DFT results

When In$_\text{Ag}$ (14-fold site) in Ag$_{3}$ScCa$_{2}$ (space group P4/mmm) (1 out of 12) is calculated with PBEsol, the near-Fermi-level density of states (DOS, window half-width ≈ 0.4 eV) is 0.730 states/eV per atom. When Pt$_\text{Au}$ (5-fold site) in Al$_{4}$Au$_{2}$YSi (space group P4/nmm) (1 out of 8) is calculated with HSE06, the near-Fermi-level density of states (DOS, window half-width ≈ 0.4 eV) is 0.202 states/eV per atom. We ran rev-vdW-DF2 on Ta$_{2}$Te$_{8}$ICl (space group P1) and found that its average bond length from Cl to its 2 closest atoms is 2.896 Å. We ran r2SCAN on a neutral Sc vacancy (site 3 of 3) in Y2Sc3InN6 (space group Pmm2) (24-atom cell) and found that its average outward movement of the atoms coordinating the defect site is 0.237 Å and its largest displacement of a host atom is 0.247 Å. We ran rev-vdW-DF2 on LaAl3Ge2 (space group P63/mmc) (remark: doubtful) and found that its near-Fermi-level density of states (DOS, window half-width ≈ 0.4 eV) is 0.425 states/eV per atom. When Mo$_\text{Sn}$ in chalcopyrite zinc tin arsenide (space group I$\bar{4}$2d) (1 out of 8) is calculated with r2SCAN, the substitution energy E$_{sub}$ is 1.58 eV. When the (10$\bar{1}$1) surface plane of Mo$_{3}$N$_{2}$ (space group R$\bar{3}$m) (4.9 Å thick film) is calculated with mBEEF, the workfunction is 4.48 eV. When Sb$_\text{Sc}$ (site 1 of 2) in ScY$_{3}$O$_{6}$ (space group R$\bar{3}$) (1 out of 4) is calculated with PBEsol, the calculated largest spacing between adjacent energy levels near the Fermi level is 2.616 eV and the calculated energy gap between occupied and unoccupied states is 2.616 eV. We ran HSE06 on neutral Te$_\text{Se}$ (next to 6 Pb) in SnPb$_{3}$Se$_{2}$Te$_{2}$ (space group R3m) (32-atom supercell, referenced to the pure elements) (remark: doubtful: it includes the strain energy of another functional's geometry) and found that its energy of formation is 0.34 eV. We ran PBEsol on the (100) surface of HgZnSeTe (space group Pmn21) (4.3 Å film) and found that its electron affinity χ is 3.62 eV. When Pd2BiTe3 (space group P-3m1) is calculated with PBEsol+DMFT, the largest long-lived d-shell local moment in the paramagnetic state is 0.052 Bohr magnetons and the maximum equal-time d-shell moment is 0.787 Bohr magnetons. We ran MACE-MPA-0 (machine-learned potential) on a neutral Y vacancy in Y2Sc2GaN5 (space group R-3m) (30-atom cell, from the pure elements) and found that its energy of formation is 6.41 eV.